With DFT (PBE), we obtain for In2NP (P3m1, No. 156) (at 3 GPa) a dilatation ΔV/V of -3.540 %. Calculations on CFNaO3Zn (P-6m2, No. 187) (at 2 GPa) with DFT (r2SCAN) yield a dilatation ΔV/V of -2.157 %.